First-principles data

trigonal SrLaCu2P2 (P-3m1)
functional: HSE06
remark: doubtful: it includes the strain energy of another functional's geometry
enthalpy of formation: -1.03 eV atom⁻¹

orthorhombic PdAgO2 (Pmmm), -1% biaxial strain in the (001) plane
functional: MACE-MPA-0 (machine-learned potential)
E_strain: 1.171 meV atom⁻¹
average in-plane stress (σxx + σyy)/2 (tensile > 0): -1.317 GPa

tetragonal Mg3CuZn2 (P4/mmm)
functional: r2SCAN
enthalpy of formation: -0.07 eV atom⁻¹

rhombohedral Y2Au3Zn (R-3m)
functional: PBEsol
resistivity–mean free path product in the basal plane: 11.91 10⁻¹⁶ Ω m²
out-of-plane (c-axis) ρλ product: 10.75 10⁻¹⁶ Ω m²
Hill-averaged Poisson ratio: 0.354
longitudinal acoustic velocity (polycrystalline average): 3.663 km s⁻¹
vt (polycrystal): 1.743 km s⁻¹
ΘD (elastic): 215.9 K

Ti2Cr (Cmcm), at 8 GPa
functional: PBEsol
average DOS within approximately ±0.2 eV of the Fermi level: 1.365 states/eV per atom

monoclinic Ta2NbCN2 (Pm), +3% shear strain between [100] and [010]
functional: r2SCAN
average DOS within approximately ±0.2 eV of the Fermi level: 0.214 states/eV per atom
E_strain: 4.902 meV atom⁻¹
shear stress σs: 4.485 GPa

monoclinic Ca4PSbBr2 (P2/m)
functional: mBEEF
mean atomic volume: 30.6 Å^3/atom

tetragonal ordered Sn0.1Si0.9 (I-4)
functional: PBEsol
remark: doubtful
static k value: 14.4